First-principles data

Cs3TcO4 in #121 by HSE06 => calculated smallest valence-to-conduction band gap at the same k-point 2.526 eV
cooperite (PtS) by PBEsol => calculated smallest valence-to-conduction band gap at the same k-point 0.524 eV; vs experiment: optical gap 0.8 eV (tetragonal, B17, polycrystal)
InAlPAs in Pmm2 by PBEsol => calculated smallest valence-to-conduction band gap at the same k-point 1.028 eV
PbBi2HfO6 in #146, lattice parameters set to CaBi2HfO6 values by HSE06 => calculated smallest valence-to-conduction band gap at the same k-point 3.471 eV
GeC in P63/mmc, -3.6% uniaxial strain along [0001], other dimensions held by GFN1-xTB (tight binding) (remark: doubtful: it relaxed to a cell whose proportions differ from the given one's by over 8%) => calculated smallest valence-to-conduction band gap at the same k-point 1.732 eV
CaMgSn2P4 in #82 by DD-RSH-CAM => calculated smallest valence-to-conduction band gap at the same k-point 1.940 eV
GaAlSe3 in #36, -1.2% isotropic strain within the (010) plane by rev-vdW-DF2 => calculated smallest valence-to-conduction band gap at the same k-point 1.812 eV
Pb6MoW3O18 in #146 by LDA => calculated smallest valence-to-conduction band gap at the same k-point 2.542 eV
Ga2Al2Se3S in #156, at a pressure of 1 GPa by HSE06@PBE => calculated smallest valence-to-conduction band gap at the same k-point 2.267 eV
MgS in #156 by GW (G0W0@r²SCAN) => calculated smallest valence-to-conduction band gap at the same k-point 5.313 eV
CdZn3Se2Te2 in #160 by DD-r²SCANH => calculated smallest valence-to-conduction band gap at the same k-point 1.744 eV
monoclinic AlNbO4 in C2/m by PBE0@PBE => calculated smallest valence-to-conduction band gap at the same k-point 6.497 eV
Hf2Zr2Se7Te in #8, uniaxial strain ∥ [001]: +2% by HSE06+D3(BJ) => calculated smallest valence-to-conduction band gap at the same k-point 0.375 eV
ZrSe3 in P21/m by HSE03 => calculated smallest valence-to-conduction band gap at the same k-point 1.195 eV
Ba6SbP5 in P31m by HSE06 => calculated smallest valence-to-conduction band gap at the same k-point 1.271 eV
MgIn2SnN4 in #121, lattice parameters set to MgIn2GeN4 values by M06-SX => calculated smallest valence-to-conduction band gap at the same k-point 2.046 eV